Simulation summary

revPBE gives the (001) surface plane of α-Sn [Fd-3m] (8.3 Å thick hydrogen-passivated film) a surface energy referenced to the bulk and molecular H2 of 0.555 J m⁻².
PET-OMAD-S (machine-learned potential) predicts that the (100) surface plane of SnSi2Ge3 [Pmn2_1] (6.1 Å thick hydrogen-passivated film) has a surface energy referenced to the bulk and molecular H2 of 0.252 J m⁻².
DFT (PBEsol) gives the (111) surface plane of Si (6.3 Å thick hydrogen-passivated film) a surface energy referenced to the bulk and molecular H2 of 0.149 J m⁻².
DFT (r2SCAN) gives the (0001) surface plane of 4H-Ge (6.7 Å thick hydrogen-passivated film) a surface energy referenced to the bulk and molecular H2 of 0.266 J m⁻².
MACE-MPA-0 (machine-learned potential) gives the (11-20) surface plane of Si3Ge2Sn [P3m1] (4.1 Å thick hydrogen-passivated film) a surface energy referenced to the bulk and molecular H2 of 0.098 J m⁻².
DFT (PBEsol) gives the (100) surface plane of ordered Sn0.5Ge0.5 [Pmma] (10.8 Å thick hydrogen-passivated film) a surface energy referenced to the bulk and molecular H2 of 0.344 J m⁻².
PET-MAD-S 1.6 (machine-learned potential) gives the (11-20) surface plane of 2H-Si0.5Ge0.5 (7.8 Å thick hydrogen-passivated film) a surface energy referenced to the bulk and molecular H2 of 0.313 J m⁻².
WC predicts that the (110) surface of 3C-SiC [F-43m] (10.8 Å film, hydrogen-capped) (remark: doubtful: it includes the strain energy of another functional's geometry) has a surface energy referenced to the bulk and molecular H2 of -0.088 J m⁻².